First-principles data

Compound & Symmetry & Theory & Remark & Highest Γ-point phonon frequency [cm⁻¹] \\
\hline
orthorhombic Mg$_{3}$GeO$_{4}$ & Cmmm, no. 65 & PBE+D3(BJ) & without LO-TO splitting & 548 \\